Simulation summary

Q: What does SevenNet-l3i5 (machine-learned potential) give for petedunnite (CaZnSi2O6) (C2/c, no. 15)?
A: The enthalpy of formation is -2.61 eV/atom.